{"compound": "aqueous Si-Si bond oxidation reaction SiH2(OH)-SiH3 + H2O2 (cluster model of silicon)", "system": "stepwise oxidation mechanism, 3 additional explicit waters, etchant concentration 1 mol/L", "method": "LC-ωPBE-D3(BJ)/SMD//B3LYP-D4", "remark": "this method missed its lab check", "ΔG‡ at 25 °C (maximum rise in G from the reactants or any prior minimum) [kJ/mol]": 109.3, "log10(k_Eyring/s⁻¹) per bond at 25 °C with 1 mol/L etchant": -6.4}
{"compound": "F/a-Al2O3 at 7.2 F atoms nm⁻²", "system": "F atom (bonded to Al of the surface; one of 2 alike) of reacted NF3 (split into NO (with O from the slab, with no bond to the surface) and 3 × F (on Al)), coverage = 0.90/nm2", "method": "r2SCAN on r2SCAN+rVV10 geometries", "remark": "one small patch, and a learned potential made the glass; the surface is metastable, as it has a lower form; other products may be lower", "ground-state q_Bader(F) [e]": -0.76, "full span of initial-state F 1s XPS shifts within the set of like atoms (highest − lowest) [eV]": 0.15}
{"compound": "alpha-GaN", "system": "W(Ga) center, net magnetization 0 μB (q = +3), 1 μB (q = +2)", "method": "HISS", "remark": "this method missed its lab check", "(2+/3+) level relative to the valence band maximum [eV]": 1.69, "(2+/3+) level's depth below the conduction band minimum [eV]": 2.37}
{"compound": "reaction Ti(N(CH3)2)2Cl* + AlH(CH3)2Cl* → TiH(N(CH3)2)2Cl* + Al(CH3)2Cl* on Al-terminated Al3Ti(110)", "method": "harmonic transition-state theory on optB88-vdW//rev-vdW-DF2", "remark": "the same calculation in rev-vdW-DF2 missed its lab check on barriers; an adsorbate has partly split; only an estimate, as no saddle converged", "log10 k_b (s⁻¹ per site, unit coverages) at 300 °C": 8.1}
{"compound": "low-density amorphous InGaZnO4 (5.53 g/cm³)", "system": "O atom (bonded to 2 In and 2 Zn; 3.33 Å from the defect) at an O vacancy holding two H (charge +2; as one H on metal and a hydroxyl; the missing O was bonded to 1 In, 1 Ga and 1 Zn; nearest metals Zn at 1.9 Å, In at 2.1 Å, Ga at 2.7 Å, Zn at 3.4 Å and Zn at 3.4 Å)", "method": "DFT (r2SCAN)", "remark": "such values missed their lab check; a learned potential made the glass", "C_Q (e²qQ/h) of ¹⁷O [MHz]": -1.80, "asymmetry parameter η of the electric field gradient tensor": 0.62}
{"compound": "Langmuir–Hinshelwood step acac(a) + CH3OH(a) → Hacac(a) + CH3O(a) over Mo(111)", "system": "Hacac: acetylacetone (enol), acac: acetylacetonate", "method": "harmonic transition-state theory on rev-vdW-DF2", "remark": "this method missed its lab check on barriers; the saddle has no imaginary mode on a rigid slab", "common logarithm of the rate constant of the forward reaction in s⁻¹ per site, at 200 °C and unit coverages": 11.8, "common logarithm of the rate constant of the forward reaction in s⁻¹ per site, at 300 °C and unit coverages": 11.8, "common logarithm of the rate constant of the forward reaction in s⁻¹ per site, at 400 °C and unit coverages": 11.8, "log10 k_b (s⁻¹ per site, unit coverages) at 300 °C": 12.0}
{"compound": "Pca2_1 HfO2 (001) slab in vacuum (6 cation layers)", "system": "polar axis: c, cell: 1×2 (52 Å²), adsorbates per cell: 2 OH⁻ on the positive face and 2 H⁺ on the negative, doping per cell: 1 Zr_Hf, dopant position: outermost cation layer of the negative face", "method": "PBEsol on r2SCAN+rVV10 geometries", "remark": "not checked against measurements", "solution energy (taking up monoclinic ZrO2 and giving off monoclinic HfO2) [eV per Zr]": -0.130}
{"compound": "amorphous indium zinc oxide with an atomic In:Zn ratio of 1:3", "system": "O atom (neighbours Zn at 1.91 Å (which has 5 O), Zn at 1.99 Å (4 O), Zn at 2.05 Å (4 O), In at 2.11 Å (5 O)), undefected host, quenched structure no. 4", "method": "DFT (r2SCAN)", "remark": "not checked against measurements; a learned potential made the glass", "O 1s binding energy shift without final-state effects, relative to the O average in the defect-free film [eV]": -0.15}
{"compound": "bare, unpassivated (110) RuAl", "system": "surface Al atom (bonded to 6 Ru and 4 Al, and to Cl of the adsorbate; level with the adsorbate-free surface's top heavy atom) beside adsorbed atomic Cl, coverage = 1.00/nm2", "method": "RPBE ΔSCF on r2SCAN+rVV10 geometries", "remark": "its lab check passed, but had no case like this; its calibration, in a metal, may not carry over", "Al 2p3/2 core-level binding energy (CLBE, Fermi-level reference, aligned to one measured peak) [eV]": 72.35}
{"compound": "the gas-phase oxidative addition Mo(CO)5 + CH3OH → MoH(CH3O)(CO)5", "method": "ωB97X-D3(BJ)", "product O-H distance for the bond that was broken [Å]": 3.63, "Mayer bond index for the cleaved O-H bond in the product": 0.02, "newly formed Mo–O bond distance in the product [Å]": 2.05, "product Mayer bond order for the newly created Mo–O bond": 0.80, "newly formed Mo–H bond distance in the product [Å]": 1.73, "product Mayer bond order for the newly created Mo–H bond": 0.68}
{"compound": "gas-phase dissociative electron attachment e⁻ + RhCp(PMe3) → RhCp⁻ + PMe3", "method": "B2GP-PLYP-D3(BJ)//ωB97X-D3(BJ)", "remark": "not checked against measurements; a ground state's spin is unsure", "minimum energy thermochemically required for the reaction at 0 K [eV]": 1.52}
{"compound": "Ni3Si", "space_group": "Pm-3m, cubic", "system": "F(i) center, most favorable position, F surrounded by 1 Si and 3 Ni atoms", "method": "DFT (r2SCAN)", "lowest of the three local vibrational mode energies of F (host atoms fixed) [meV]": 51, "F LVM energy (middle of 3 modes, fixed host) [meV]": 51, "ħω_max of the three F modes (fixed host) [meV]": 59}
{"compound": "amorphous In2O3", "system": "In atom (neighbours O at 2.11, 2.15, 2.21, 2.25 and 2.31 Å; H at 1.90 Å; nearest metal In at 3.18 Å; 1.9 Å from the defect) at interstitial H (charge -1; as H on metal; nearest metals In at 1.9 Å, In at 2.0 Å, In at 2.8 Å, In at 2.8 Å and In at 3.1 Å)", "method": "DFT (r2SCAN)", "remark": "not checked against measurements; a learned potential made the glass; usually not the lowest form at this charge; includes a lasting rearrangement of the glass; without the cell's charged background, about 0.2 eV higher per unit of positive charge; with the core hole its sign may differ", "In 1s binding energy shift without final-state effects, relative to the In average in the defect-free film [eV]": 0.01, "initial-state indium 1s core-electron binding energy minus that of the same atom without the defect [eV]": -0.16}
{"compound": "wurtzite AlN", "system": "Cr(Al) center", "method": "DD-RSH-CAM", "nearest-neighbor Cr-N distance (charge state +1) [Å]": 1.85, "Cr off-site displacement, q = +1 [Å]": 0.03, "nearest-neighbor Cr-N distance (charge state 0) [Å]": 1.95, "Cr off-site displacement, q = 0 [Å]": 0.07, "nearest-neighbor Cr-N distance (charge state -1) [Å]": 2.04, "Cr off-site displacement, q = -1 [Å]": 0.01}
{"compound": "TiN(001)/HfO2(010)/TiN(001) heterostructure with HfO2 in the monoclinic phase", "system": "O atom (bonded to 3 Hf at 2.04 to 2.13 Å; 2.6 Å from the defect's centre; 4.3 Å into the monoclinic HfO2(010) from the electrode's outer plane) at F on O's site (2.1 Å into the monoclinic HfO2(010) from the electrode's outer plane) in a stack", "method": "r2SCAN ΔSCF", "remark": "atoms' shifts narrowly missed their lab check; one small model of the interface; the stack has a lower, rebuilt form; includes a wider rearrangement of the stack; atoms move off their sites", "O 1s binding energy shift with respect to the same atom without the defect [eV]": 1.22}
{"compound": "SiH2OH* on Ru(10-15)", "method": "r2SCAN+rVV10//rev-vdW-DF2", "remark": "the same calculation in rev-vdW-DF2 missed its lab check; a bond is so stretched that an adsorbate may be little more than its pieces; some starts fell apart, so it may be short-lived", "formation energy (gas-phase references: H2O, SiH4, H2) [eV]": -3.61}
{"compound": "elementary step Al(N(CH3)2)3F* → Al(N(CH3)2)2F* + N(CH3)2* over the Al-terminated (110) surface of Al3Ta", "method": "RPBE//rev-vdW-DF2", "remark": "the barrier may be too low, as DFT didn't follow the whole path", "activation energy (E_a) relative to the adsorbed reactant state [eV]": 0.24}
{"compound": "amorphous SiO2 with 4.1 OH per nm²", "system": "reaction O-H* + Ru(chd)(CO)3 → O-Ru(CO)3(chd·H)* (Ru(chd)(CO)3 = tricarbonyl(1,3-cyclohexadiene)ruthenium) at a full inhibitor layer of bis(dimethylamino)dimethylsilane (bound by SiMe2(NMe2)2 + H* → SiC4H12N* + C2H7N; 2.1 per nm²), 1.45 nm² cell", "method": "HSE06-D3(BJ)//r2SCAN+rVV10", "remark": "not checked against measurements; from a constrained structure, not a true saddle; one patch of a glass that a learned potential made; the slab has a lower form", "ΔE_TS (vs. separated reactants) [eV]": 4.08, "activation energy E_a referenced to the adsorbed state [eV]": 4.87, "inhibitor-induced shift in transition-state energy (inhibited minus uninhibited surface, each at its best site) [eV]": 4.22}
{"compound": "lone sodium atom on a free-standing one-layer 1H-TaS2 membrane with one vacant S column (two S atoms missing)", "system": "at the top of the penetration barrier", "method": "rev-vdW-DF2", "vertical distance from the sheet midplane [Å]": 0.17, "Na Bader charge [e]": 0.77, "Hirshfeld-partitioned spin magnetization on Na [Bohr magnetons]": 0.00, "M_tot [Bohr magnetons]": 0, "distance of closest approach between Na and S atoms [Å]": 2.64, "distance of closest approach between Na and Ta atoms [Å]": 3.00}
{"compound": "4H-SiC", "system": "H(i)-Al(Si) associate, 4H polytype, quasi-cubic silicon site, -1 charge state, spin-1/2, approximately Cs symmetry", "method": "DD-PBE0 on HSE06 geometries", "remark": "this charge is never the stable one", "integrated spin density summed over all Al sites [electrons]": 0.01, "integrated spin density summed over all C sites [electrons]": 0.35, "integrated spin density summed over all H sites [electrons]": 0.46, "integrated spin density summed over all Si sites [electrons]": 0.18}
{"compound": "isolated Be⁰–Co⁰ atom pair", "system": "lowest electronic state identified", "method": "scalar-relativistic r2SCAN", "energy difference ΔE between the second-lowest and lowest electronic configurations found at a separation of 1 Å [eV]": 0.06, "energy difference ΔE between the second-lowest and lowest electronic configurations found at a separation of 1.5 Å [eV]": 0.92, "energy difference ΔE between the second-lowest and lowest electronic configurations found at a separation of 1.6 Å [eV]": 0.47}
{"compound": "gaseous W(CO)4(NCMe)⁻", "system": "anion of: (acetonitrile)tetracarbonyltungsten", "method": "ωB97M-V//ωB97X-D3(BJ)", "ground state multiplicity M": 2}
{"compound": "Si substituting for Ni at the Σ7 (321)[-111] symmetric tilt grain boundary in CsCl-type NiAl", "system": "Γ = 1/0.92 atoms/nm²", "method": "RPBE", "remark": "not checked against measurements", "solute binding energy at the most stable site relative to a substitutional site in bulk NiAl, negative if bound [eV]": -1.20}
{"compound": "breakup of the free negative ion TiClBr2⁻ into TiClBr⁻ and Br fragments", "method": "ωB97M-V//ωB97X-D3(BJ)", "remark": "not checked against measurements; unsure, as CCSD(T) disagrees; a ground state's spin is unsure", "reaction energy for dissociation at 0 K [eV]": 4.64}
{"compound": "IrCl3* + Si* → IrCl2* + SiCl* on Ir(111)", "method": "r2SCAN+rVV10//rev-vdW-DF2", "remark": "the same calculation in rev-vdW-DF2 missed its lab check; the barrier may be too low, as DFT didn't follow the whole path; a lower minimum lies just before the saddle", "activation energy E_a (reference: reactants adsorbed separately) [eV]": 0.03}
{"compound": "aqueous cleavage of the Ge-Si bond of Ge(OSiH3)(SiH3)2-SiH3 (a cluster model of SiGe under its native oxide) by HF", "system": "3 more waters included explicitly, 1 mol dm⁻³ etchant, proceeds directly with no adduct", "method": "ωB97M-V/SMD//B3LYP-D4", "remark": "this method missed its lab check", "ΔG_RC relative to isolated reactants (T = 25 °C) [kJ/mol]": 29.7, "Gibbs energy at 25 °C of the activated complex (formation of Ge–F, rupture of Ge–Si, 3 hydrogen transfers) taking the separated reactants as zero [kJ/mol]": 153.5, "product-complex free energy at 25 °C, referenced to the free reactants [kJ/mol]": -3.9}
{"compound": "gaseous GeBr2I2", "system": "name: dibromodiiodogermane", "method": "r2SCAN-D4//ωB97X-D3(BJ)", "remark": "not checked against measurements; probably a little low, as the bonds to iodine come out too short", "vertical EA [eV]": 1.71, "anion vertical electron detachment energy (VEDE) [eV]": 3.28}
{"compound": "H2 on unpassivated CoSi2(111), Si-Co-Si trilayer-terminated", "system": "coverage 0.91 per nm², reacted: split into 2 × H (on Co and Si), 1 H-H bond opened", "method": "r2SCAN+rVV10", "remark": "not checked against measurements; other products may be lower", "energy of reactive adsorption from the gas phase, negative for exothermic adsorption [eV]": -0.82}
{"compound": "Si–O bond cleavage in SiF3-OSiH3 (SiO2 cluster model) by HF with H3PO4 in aqueous solution", "system": "3 more waters included explicitly, 1 mol dm⁻³ etchant with its components already associated, proceeds associatively", "method": "PBE0-D3(BJ)/SMD//B3LYP-D4", "remark": "this method missed its lab check", "ΔG‡ at 25 °C (maximum rise in G from the reactants or any prior minimum) [kJ/mol]": 40.2, "log10(k_Eyring/s⁻¹) per bond at 25 °C with 1 mol/L pre-associated etchant": 5.8}
{"compound": "combined attack of HF(aq) and H3O⁺(aq) that cleaves the Si–N bond in silicon nitride modeled as the cluster Si(NHSiH3)2(NH2)-NHSiH3", "system": "3 more waters included explicitly, 1 mol dm⁻³ etchant with its components already associated, proceeds associatively", "method": "r2SCAN-D4/SMD//B3LYP-D4", "remark": "this method missed its lab check; the change with temperature is unreliable; probably overstates the barrier, as another protonated group would leave first; ωB97M-V's Si-N barriers are far below those from measured etch rates", "log10(k_Eyring/s⁻¹) per bond at 80 °C with 1 mol/L pre-associated etchant": 8.0}
{"compound": "S diffusion along the Σ3 (111)[1-10] symmetric tilt grain boundary in fcc Cu", "method": "DFT (r2SCAN)", "remark": "this method missed its lab check", "excess energy of S on a substitutional site over the most favorable S configuration there [eV]": 0.00, "energy of the S_Cu–v_Cu pair above the most favourable S configuration there [eV]": 0.72, "S interstitial(cy) energy relative to the S ground-state configuration there [eV]": 1.88}
{"compound": "monoclinic HfO2", "space_group": "P2_1/c, monoclinic", "system": "Ti(Hf) center, charge -1, spin 1/2, about C1 symmetry, nucleus: O with 3 Hf at 2.11 to 2.21 Å and 1 Ti at 2.19 Å, 2.19 Å from the atom with the most spin", "method": "r2SCAN on HSE06 geometries", "remark": "in a test radical the isotropic part was over 25% off the all-electron value", "isotropic hyperfine interaction with the oxygen-17 nucleus [MHz]": -0.43, "¹⁷O anisotropic HFCC A_aniso (A∥ = A_iso + 2A_aniso) [MHz]": -2.23}